We ran RPBE on W(110) with 25% of its top-layer atoms replaced by Mo (remark: the added element's arrangement is assumed) and found that its vacuum work function is 4.6 eV.